Computed values

## ZrHfO4 (Pc), H_{i}-La_{Hf}, polar orthorhombic phase, Hf and Zr in alternate (001) planes, charge -1, spin 1/2, about C1 symmetry, nucleus: H with 1 O at 1.02 Å, 1 Hf at 2.42 Å and 1 La at 2.46 Å, part of the defect, 2.63 Å from the atom with the most spin
PBEsol on HSE06 geometries results
remark: this charge is never the stable one
isotropic component of the ¹H hyperfine tensor: 35.2 MHz
¹H anisotropic hyperfine constant b (A∥ = a + 2b): 15.9 MHz
N↑ − N↓ in the atom's Voronoi cell: 0.215 electrons

## h-BN (P6_3/mmc), H_{i}-B_{N}, at the measured lattice, charge 0, spin 1/2, about Cs symmetry, nucleus: H with 2 B at 1.24 to 1.38 Å, part of the defect, 1.24 Å from the atom with the most spin
DD-PBE0 on HSE06 geometries results
isotropic component of the ¹H hyperfine tensor: 34.9 MHz
¹H anisotropic hyperfine constant b (A∥ = a + 2b): -10.2 MHz
N↑ − N↓ in the atom's Voronoi cell: 0.079 electrons

## MgO (Fm-3m), H_{i}-Ti_{Mg}, charge -1, spin 1, about C3v symmetry, nucleus: H with 1 Ti at 1.69 Å and 3 Mg at 1.79 Å, part of the defect, 1.69 Å from the atom with the most spin
DFT-HSE06 results
isotropic component of the ¹H hyperfine tensor: -22.9 MHz
¹H anisotropic hyperfine constant b (A∥ = a + 2b): 11.1 MHz
N↑ − N↓ in the atom's Voronoi cell: 0.056 electrons
s-orbital spin population in the atom's PAW sphere: -0.011 electrons
l = 1 component of the spin population in the atom's PAW sphere: 0.002 electrons

## bixbyite Y2O3, H_{i}-Ca_{Y}, charge -1, spin 1/2, on the Y site with 6 O at a mean 2.28 Å, about C1 symmetry, nucleus: H with 1 O at 2.09 Å and 4 Y at 2.32 to 2.58 Å, part of the defect and with the most spin
PBEsol on HSE06 geometries results
remark: this charge is never the stable one
isotropic component of the ¹H hyperfine tensor: 867 MHz
¹H anisotropic hyperfine constant b (A∥ = a + 2b): -1.21 MHz
N↑ − N↓ in the atom's Voronoi cell: 0.501 electrons

## o-HfO2 (Pca2_1), H_{i}-C_{O}, charge 0, spin 1/2, on the O site with 3 Hf at a mean 2.10 Å, about C1 symmetry, nucleus: H with 1 C at 1.10 Å and 3 Hf at 2.41 to 2.55 Å, part of the defect, 1.1 Å from the atom with the most spin
DFT-HSE06 results
remark: this charge is never the stable one; the electron may be partly the host's own
isotropic component of the ¹H hyperfine tensor: -18.6 MHz
¹H anisotropic hyperfine constant b (A∥ = a + 2b): -15.9 MHz
N↑ − N↓ in the atom's Voronoi cell: 0.059 electrons
s-orbital spin population in the atom's PAW sphere: -0.004 electrons
l = 1 component of the spin population in the atom's PAW sphere: 0.006 electrons

## 3C-SiC, H_{i}-P_{Si}, 3C polytype, charge +1, spin 1/2, about C3v symmetry, nucleus: H with 1 C at 1.09 Å and 1 P at 1.72 Å, part of the defect, 1.72 Å from the atom with the most spin
DD-PBE0 on HSE06 geometries results
remark: this charge is never the stable one
isotropic component of the ¹H hyperfine tensor: -13.2 MHz
¹H anisotropic hyperfine constant b (A∥ = a + 2b): 13.6 MHz
N↑ − N↓ in the atom's Voronoi cell: 0.042 electrons

## ZrSiO4 (I41/amd), P on Si's site next to interstitial H, charge -1, spin 1/2, about C1 symmetry, nucleus: H with 1 P at 1.38 Å, part of the defect, 5.06 Å from the atom with the most spin
DD-PBE0 on HSE06 geometries results
remark: this charge is never the stable one
isotropic component of the ¹H hyperfine tensor: 0.58 MHz
¹H anisotropic hyperfine constant b (A∥ = a + 2b): 0.70 MHz
N↑ − N↓ in the atom's Voronoi cell: 0.001 electrons

## α-quartz GeO2, H_{i}-Al_{Ge}, charge +1, spin 1/2, about C1 symmetry, nucleus: H with 1 O at 0.99 Å, part of the defect, 3.78 Å from the atom with the most spin
DD-PBE0 on HSE06 geometries results
remark: HSE06, which gave the structure, may spread the hole too far
isotropic component of the ¹H hyperfine tensor: -0.25 MHz
¹H anisotropic hyperfine constant b (A∥ = a + 2b): 1.23 MHz
N↑ − N↓ in the atom's Voronoi cell: 0.000 electrons